Simulation summary

* Na2SrZnSb2 [Pmc21]: r²SCAN+rVV10 electron band mass 0.12 m_e